Within linear response in r2SCAN, epsilon-Ag3Sn (Pmmn) is found to have a dimensionless e-ph coupling constant of 0.35.